Simulation summary

Within r2SCAN with HSE06's shift, Sb55Se18Te16Ga11 glass (remark: a learned potential made the glass) is found to have a n(1550 nm) of 4.968.
Within r2SCAN with HSE06's shift, Te62Sb22Si16 glass (remark: a learned potential made the glass) is found to have a n(1550 nm) of 3.841.
Within r2SCAN with HSE06's shift, Te51Sb25Ga24 glass (remark: a learned potential made the glass) is found to have a n(1550 nm) of 4.302.
Within r2SCAN with HSE06's shift, amorphous Ge47S53 (remark: a learned potential made the glass) is found to have a n(1550 nm) of 2.939.
amorphous Ge23Se50Te27 was studied in r2SCAN with HSE06's shift (remark: a learned potential made the glass), where its n(1550 nm) equals 2.928.
Te62Ge38 glass was studied in r2SCAN with HSE06's shift (remark: a learned potential made the glass), where its n(1550 nm) equals 4.468.
Within r2SCAN with HSE06's shift, amorphous Si24Ag15Sb10Se51 (remark: a learned potential made the glass) is found to have a n(1550 nm) of 2.936.
amorphous Ge49Sb18Se33 was studied in r2SCAN with HSE06's shift (remark: a learned potential made the glass), where its n(1550 nm) equals 4.435.
amorphous Ge40As24Se36 was studied in r2SCAN with HSE06's shift (remark: a learned potential made the glass), where its n(1550 nm) equals 3.672.
amorphous Ge8S83Se9 was studied in r2SCAN with HSE06's shift (remark: a learned potential made the glass), where its n(1550 nm) equals 2.104.
S40Te29Se16Ge15 glass was studied in r2SCAN with HSE06's shift (remark: a learned potential made the glass), where its n(1550 nm) equals 2.860.
Within r2SCAN with HSE06's shift, Ge45S33Te22 glass (remark: a learned potential made the glass) is found to have a n(1550 nm) of 3.554.
Within r2SCAN with HSE06's shift, Te48Se29Ge23 glass (remark: a learned potential made the glass) is found to have a n(1550 nm) of 3.473.
Within r2SCAN with HSE06's shift, Se65Sb29Ge6 glass (remark: a learned potential made the glass) is found to have a n(1550 nm) of 3.126.
Within r2SCAN with HSE06's shift, As39S31Sb30 glass (remark: a learned potential made the glass) is found to have a n(1550 nm) of 3.812.
Within r2SCAN with HSE06's shift, amorphous Ge39As24Se37 (remark: a learned potential made the glass) is found to have a n(1550 nm) of 3.919.
Si34Te30Ga20Se16 glass was studied in r2SCAN with HSE06's shift (remark: a learned potential made the glass), where its n(1550 nm) equals 3.067.
Within r2SCAN with HSE06's shift, Te61Si39 glass (remark: a learned potential made the glass) is found to have a n(1550 nm) of 3.020.
Within r2SCAN with HSE06's shift, Te68Sb19Ge13 glass (remark: a learned potential made the glass) is found to have a n(1550 nm) of 4.697.
Se56Si44 glass was studied in r2SCAN with HSE06's shift (remark: a learned potential made the glass), where its n(1550 nm) equals 2.333.
amorphous Si41Se59 was studied in r2SCAN with HSE06's shift (remark: a learned potential made the glass), where its n(1550 nm) equals 2.240.
Within r2SCAN with HSE06's shift, Sb55Se38Ge7 glass (remark: a learned potential made the glass) is found to have a n(1550 nm) of 4.557.
Ge44Se38Te18 glass was studied in r2SCAN with HSE06's shift (remark: a learned potential made the glass), where its n(1550 nm) equals 3.578.
Within r2SCAN with HSE06's shift, Te56S20Sb15Se9 glass (remark: a learned potential made the glass) is found to have a n(1550 nm) of 4.388.